DD-r2SCAN gives La_Hf in baddeleyite-type HfO2 (total magnetic moment 2 μB for q = +1 and 1 μB for q = 0) (remark: the same atoms are lower as another defect; from an extrapolated curve; such values missed their lab check) a Franck–Condon shift d_FC in charge state +1, from the geometry of charge state 0 of 1.04 eV and a S_HR in charge state +1, from the geometry of charge state 0 of 27.

DFT (r2SCAN) gives O_i in α-quartz SiO2 (overall spin moment 1 μB when the defect charge is +1, 0 μB when it is 0, metastable arrangement when it is +1) (remark: from an extrapolated curve; such values missed their lab check) a Franck–Condon shift d_FC in charge state +1, from the geometry of charge state 0 of 1.47 eV and a S_HR in charge state +1, from the geometry of charge state 0 of 40.

DFT (r2SCAN) predicts that Zn on Si's site in diamond cubic Si (Fd-3m) (net spin 1 μB at charge -1 and 0 μB at charge -2) (remark: this level is far from its measurements; such values missed their lab check) has a Franck–Condon shift d_FC in charge state -1, from the geometry of charge state -2 of 0.04 eV, a S_HR in charge state -1, from the geometry of charge state -2 of 2.0, a ħΩ (charge -1, -1/-2 configuration coordinate) of 21 meV, a Franck–Condon shift d_FC in charge state -2, from the geometry of charge state -1 of 0.07 eV, a S_HR in charge state -2, from the geometry of charge state -1 of 2.6 and a ħΩ (charge -2, -1/-2 configuration coordinate) of 25 meV.

DD-r2SCAN predicts that the H_i–O_i complex in beta-Si3N4 (#176) (overall spin moment 1 μB when the defect charge is -2, 0 μB when it is -3, metastable arrangement when it is -2) (remark: one charge is never the lowest (negative U); the pair isn't bound at some charges; such values missed their lab check) has a Franck–Condon shift d_FC in charge state -2, from the geometry of charge state -3 of 1.42 eV, a S_HR in charge state -2, from the geometry of charge state -3 of 23, a ħΩ (charge -2, -2/-3 configuration coordinate) of 58 meV, a Franck–Condon shift d_FC in charge state -3, from the geometry of charge state -2 of 1.93 eV, a S_HR in charge state -3, from the geometry of charge state -2 of 23 and a ħΩ (charge -3, -2/-3 configuration coordinate) of 81 meV.